DFT results

vacancy-ordered double perovskite Cs₂WCl₆, (110) surface, 7.2 Å thick film by PET-OMat-S (machine-learned potential) => surface energy 0.07 J/m2
Pt in Fm-3m, (110) surface, 9.7 Å film by EAM (force field) => surface energy 1.75 J/m2; vs observed: Pt (Fm-3m): mean surface energy = 2.28 J/m² (polycrystal)
B2 FeRh in Pm-3m, (110) surface, 12.8 Å film by PET-OMat-S (machine-learned potential) => surface energy 1.92 J/m2
Cd₂SnO₄ in Pbam, (010) surface, 5.0 Å thick film by PBE+D3(BJ) (remark: doubtful: it includes the strain energy of another functional's geometry) => surface energy 1.15 J/m2